PBEsol on HSE06 geometries run on diamond cubic Si (Fd-3m), Ge on Si's site next to Zn on Si's site, charge 0, spin 1, about Cs symmetry, nucleus: Si with 3 Si at 2.33 to 2.35 Å and 1 Zn at 2.44 Å, 3.92 Å from the atom with the most spin, mean of 2 alike (remark: the ground state is unsure) finished: N↑ − N↓ in the atom's Voronoi cell = 0.157 electrons